Simulation summary

Q: What does DD-PBE0 on HSE06 geometries give for Pt(Zr) in baddeleyite (ZrO2) (charge +2, spin 1, about C1 symmetry, nucleus: Zr with 7 O at 2.05 to 2.28 Å, 3.72 Å from the atom with the most spin) (remark: hardly checked against measurements for such a metal; a lower, rearranged state exists; the isotropic part is numerically unsure by about 3 MHz; the isotropic part lacks core polarization)?
A: The ⁹¹Zr Fermi contact term A_iso is -6.42 MHz.